Q: What does SCAN+rVV10 give for CuPtNi2Al2 in Amm2 (remark: doubtful: it includes the strain energy of another functional's geometry)?
A: The ΔE_f is -0.6 eV atom⁻¹.